Computed values

At the HSE level, Ti2WAl (P4/mmm) shows a density of states within about 0.2 eV of the Fermi level of 0.402 states/eV per atom and a mean Fermi velocity of 5.207 10⁵ m/s.
According to GGA-PBEsol, BaZnGa2Mg (I-4m2) (fixed BaZnGa2Al cell) has a density of states within about 0.2 eV of the Fermi level of 0.446 states/eV per atom, a Drude plasma energy (mean over directions) of 4.853 eV, a Drude plasma energy (in the basal plane) of 4.593 eV, a Drude plasma energy (along c) of 5.337 eV, a resistivity times mean free path, ρλ (mean over directions) of 15.29 10⁻¹⁶ Ω m² and a resistivity times mean free path, ρλ (in the basal plane) of 16.15 10⁻¹⁶ Ω m².
At the AM05 level, Zr2NbMoN4 (Pmm2) shows a density of states within about 0.2 eV of the Fermi level of 0.440 states/eV per atom.
At the DFT-LDA level, Al2Ir (Pmmm) shows a density of states within about 0.2 eV of the Fermi level of 0.310 states/eV per atom.
According to r²SCAN+SOC, CaLa2Cd3 (P4/mmm) (fixed CaLa2Zn3 cell) has a density of states within about 0.2 eV of the Fermi level of 0.875 states/eV per atom.
At the r²SCAN level, Gd2B (R-3m) shows a density of states within about 0.2 eV of the Fermi level of 0.887 states/eV per atom, a mean Fermi velocity of 2.396 10⁵ m/s, a spin polarisation near the Fermi level of -36.36 % and a largest spin moment on one atom of 7.032 μB.
At the DFT-LDA level, manganese ditelluride (P-3m1) shows a density of states within about 0.2 eV of the Fermi level of 0.784 states/eV per atom, a mean Fermi velocity of 3.211 10⁵ m/s, a spin polarisation near the Fermi level of -50.54 %, a largest spin moment on one atom of 2.237 μB, a shear modulus (Hill average) of 19.41 GPa and a Young's modulus (Hill average) of 50.81 GPa. Experiment gives MnTe2 (pyrite, Pa-3) an ordered moment of 5 μB (for Mn).
According to r²SCAN, Cu3PTe4 (P-43m) has a density of states within about 0.2 eV of the Fermi level of 0.350 states/eV per atom.